Calculated properties

According to RPBE, a (110) slab of cerium copper manganese oxide (CeCu₃Mn₄O₁₂) (space group Im-3) (slab: large) has an adsorption energy of H by RPBE of -1.32 eV, an adsorption energy of Cl by RPBE of -0.15 eV and an adsorption energy of H less that of Cl by RPBE of -1.18 eV. According to r2SCAN+rVV10, SrZnOS (space group P63mc) has a bulk modulus of 73 GPa. According to r2SCAN, CsRh₈Be₂Al₄Te₂ (space group P4/mmm) has a bulk modulus of 83 GPa. According to r2SCAN+rVV10, RbSiF₅ (space group P-3m1) has a formation energy of -3.43 eV per atom. According to the study of doping limits (r2SCAN, against HSE06's band edges), 3C-carborundum (space group F-43m) has a n-type doping limit below the conduction-band bottom of -2.34 eV and a p-type doping limit above the valence-band top of -0.60 eV. According to r2SCAN, Mg2VO3 (space group I4/mmm) has a shear modulus of 125 GPa and a Young's modulus of 303 GPa. At the PET-MAD level, a (0001) slab of cobalt platinum copper germanide (Co₃₁Pt₉Cu₆Ge₂) (space group P3m1) shows an adsorption energy of whole CH4 by a learned potential, which relaxed the structures of -0.15 eV. At the r2SCAN level, the Ti-Ir-Be compound TiIrBe₂ (space group Fm-3m) shows a shear modulus of 71 GPa and a Young's modulus of 191 GPa.